{"compound": "tetragonal AgI5PdRb2", "space_group": "P4/mmm", "method": "r2SCAN+rVV10", "atomic volume [Å^3/atom]": 40}